Simulation summary

[r2SCAN+rVV10] clean C54-TiSi₂(001), surface Ti atom (bonded to 7 Si, and to F of the adsorbate; 0.1 Å above the adsorbate-free surface's top heavy atom) beside intact adsorbed MoF6, at a coverage of 0.64/nm² (remark: the thin slab distorts; the surface is metastable, as it has a lower form; partly dissociated, with a bond stretched by over 18%; at best metastable, as a reacted form is lower; a bond of the surface opens): shortest bond length Ti-Si = 2.53 Å, longest bond length Ti-Si = 2.84 Å, bond length Ti-F (to the adsorbate) = 1.93 Å